{"formula": "orthorhombic (Pca2_1) Hf0.5Zr0.5O2(001) ferroelectric capacitor with Mo(110) electrodes at zero bias", "case": "8 cation planes, ordered alloy, bcc Mo in-plane strained to the film, abrupt interfaces and one domain, polarization from a cubic fluorite reference pointing toward the top interface, single H atom inserted between cation planes 7 and 8 from the bottom, one per 79 Å², neutral", "xc": "LDA on r2SCAN+rVV10 geometries", "remark": "not checked against measurements", "incorporation energy of the added H relative to H2 at 0 K, uncorrected [eV]": -0.06}
{"formula": "(0001)-oriented wurtzite Al0.67Sc0.33N between short-circuited titanium-terminated TiN(111) electrodes", "case": "8 cation planes thick, ordered alloy with zigzag chains of the rarer cation, rock-salt TiN strained to fit the film, abrupt single-domain model, polarized from bottom to top, with one added H atom in the bottom electrode, one per 55 Å², neutral cell", "xc": "PBEsol on r2SCAN+rVV10 geometries", "remark": "not checked against measurements; the electrode is strained by up to 5.6%", "incorporation energy of the added H relative to H2 at 0 K, uncorrected [eV]": 2.45}
{"formula": "a shorted capacitor of polar (Pca21) Hf0.5Zr0.5O2 (001) between W(110) electrodes", "case": "8 cation planes thick, ordered alloy, bcc W strained to fit the film, abrupt single-domain model, polarization counted from cubic fluorite, polarized from bottom to top, with one added H atom between cation planes 7 and 8 from the bottom, one per 79 Å², neutral cell", "xc": "PBEsol on r2SCAN+rVV10 geometries", "remark": "not checked against measurements", "incorporation energy of the added H relative to H2 at 0 K, uncorrected [eV]": 0.60}